With r²SCAN, we obtain for Ti2GaN MAX phase a cell volume per atom of 13 A^3/atom.
With r²SCAN, we obtain for rhombohedral Y5Ti3N8 in R-3m, no. 166 a magnetic moment per atom of 0.0 Bohr magnetons per atom.
With r2SCAN+rVV10, we obtain for β-DyH2(111) on orthorhombic TiSi(001) a work of separation (WoS) of 2.38 J/m^2, a minimum interfacial distance of 1.89 Å and a work function difference (film minus the substrate) of -1.05 eV.
With r2SCAN+rVV10, we obtain for cubic Fe(111) on β-BaO2H2(001) (remark: this method failed a lab check: work of separation) a work of separation (WoS) of 1.36 J/m^2.
Calculations on fcc Cu(100) on columbite-type CaNb2O6(010) with r2SCAN+rVV10 yield a minimum interfacial distance of 1.94 Å and an interfacial dipole of 0.0468 eV.
Calculations on a Cd/GaAs(100) Schottky junction with r²SCAN yield an energy per unit interface area of 0.575 J/m^2.
Calculations on I4/mmm Ba2ZrO4(001) on F-43m AlAs(110) with r2SCAN+rVV10 with HSE06 band edges yield a valence band lineup (film measured from the substrate) of -1.44 eV and a conduction band lineup (film measured from the substrate) of 1.19 eV.
With r2SCAN+rVV10, we obtain for Fm-3m MgSe(100) on R-3m Ba2NF(10-14) a work of separation (WoS) of 0.987 J/m^2, a minimum interfacial distance of 2.13 Å and an interfacial dipole of 2.81 eV.
Calculations on D03 LaMg3(100) on pyrochlore La2Sn2O7(100) with r2SCAN+rVV10 yield a minimum interfacial distance of 2.26 Å.
Calculations on the GaSb–Zn0.9375Cd0.0625Te heterointerface on a (110) GaSb substrate with HSE06 with spin–orbit coupling yield a valence band lineup (first layer measured from the second layer) of 0.776 eV, a calculated E_g(first layer) of 0.593 eV and a calculated E_g(second layer) of 1.91 eV.
With r2SCAN+rVV10, we obtain for body-centered cubic Ta(110) on half-Heusler YPtSb(110) a minimum interfacial distance of 2.66 Å and an interfacial dipole of 1.42 eV.
With r2SCAN+rVV10, we obtain for tetragonal HfSiS(001) on tetragonal ZnSnP2(100) a minimum interfacial distance of 2.15 Å and an interfacial dipole of 0.0783 eV.
Calculations on trirutile-type Bi2MgO6(100) covered by tetragonal Mn2Au(001) with r2SCAN+rVV10 with HSE06 band edges (remark: this method failed a lab check: a barrier's change between two metals on one substrate) yield an electron Schottky barrier of -1.05 eV and a hole Schottky barrier of 2.12 eV.
Calculations on cubic CoSi2(111) on face-centered cubic Al(111) with r2SCAN+rVV10 yield a work of separation (WoS) of 2.18 J/m^2, a minimum interfacial distance of 2.45 Å and a work function difference (film minus the substrate) of 1.10 eV.
With r²SCAN, we obtain for a CaCd electrode on a-HfO2 (remark: a learned potential made the glass) a work function of the separated electrode of 2.81 eV and an unrelaxed interfacial separation energy per unit area of 2.58 J/m^2.
Calculations on monoclinic Zn2Sn2As3N in C2, no. 5 with r²SCAN yield a magnetic moment per atom of 0.0 Bohr magnetons per atom.